Computed values

At the PBEsol level, BeHgZn2Te4 [R3m, rhombohedral] shows an elastic constant C13 of 30.90 GPa, an elastic constant C33 of 97.75 GPa, an elastic constant C44 of 19.54 GPa, a Poisson's ratio (Voigt–Reuss–Hill average) of 0.305, a longitudinal acoustic velocity (polycrystalline average) of 3.537 km s⁻¹ and a polycrystalline shear wave velocity of 1.874 km s⁻¹.
According to vdW-DF-C09, BaLi2Ga [R-3m, rhombohedral] has an elastic constant C13 of 11.69 GPa, an elastic constant C33 of 30.28 GPa, an elastic constant C44 of 8.17 GPa, a Poisson's ratio (Voigt–Reuss–Hill average) of 0.305, a longitudinal acoustic velocity (polycrystalline average) of 3.182 km s⁻¹ and a polycrystalline shear wave velocity of 1.684 km s⁻¹.
According to PBEsol, CoCu6 [R-3, rhombohedral] has an elastic constant C13 of 105.8 GPa, an elastic constant C33 of 305.9 GPa, an elastic constant C44 of 55.81 GPa, a maximum site-projected spin moment of 1.327 Bohr magnetons, a Poisson's ratio (Voigt–Reuss–Hill average) of 0.333 and a longitudinal acoustic velocity (polycrystalline average) of 5.282 km s⁻¹.
According to HSE06, TaAg3 [P-6m2, hexagonal] has an elastic constant C13 of 64.28 GPa, an elastic constant C33 of 188.3 GPa, an elastic constant C44 of 28.56 GPa, a Poisson's ratio (Voigt–Reuss–Hill average) of 0.346, a longitudinal acoustic velocity (polycrystalline average) of 3.798 km s⁻¹ and a polycrystalline shear wave velocity of 1.845 km s⁻¹.
At the PBEsol level, MgAu2CoC [P4/mmm, tetragonal] (on the lattice of MgRh2CoC) shows an elastic constant C13 of 186.6 GPa, an elastic constant C33 of 352.6 GPa, an elastic constant C44 of 41.27 GPa, a maximum site-projected spin moment of 0.797 Bohr magnetons, a Poisson's ratio (Voigt–Reuss–Hill average) of 0.391 and a longitudinal acoustic velocity (polycrystalline average) of 5.343 km s⁻¹.
At the PBEsol level, Zr2TiAg3 [P4/mmm, tetragonal] shows an elastic constant C13 of 102.5 GPa, an elastic constant C33 of 176.3 GPa, an elastic constant C44 of 73.09 GPa, a maximum site-projected spin moment of 0.638 Bohr magnetons, a Poisson's ratio (Voigt–Reuss–Hill average) of 0.347 and a longitudinal acoustic velocity (polycrystalline average) of 4.463 km s⁻¹.
At the r2SCAN level, Yb2O2Te [P-3m1, trigonal] (at 3 GPa) shows an elastic constant C13 of 80.18 GPa, an elastic constant C33 of 240.1 GPa, an elastic constant C44 of 85.19 GPa, a Poisson's ratio (Voigt–Reuss–Hill average) of 0.260, a longitudinal acoustic velocity (polycrystalline average) of 4.835 km s⁻¹ and a polycrystalline shear wave velocity of 2.755 km s⁻¹.
At the PBEsol level, ordered Ga2CS0.5Se0.5 [I-4, tetragonal] shows an elastic constant C13 of 85.90 GPa, an elastic constant C33 of 160.9 GPa, an elastic constant C44 of 81.93 GPa, a Poisson's ratio (Voigt–Reuss–Hill average) of 0.270, a longitudinal acoustic velocity (polycrystalline average) of 6.096 km s⁻¹ and a polycrystalline shear wave velocity of 3.420 km s⁻¹.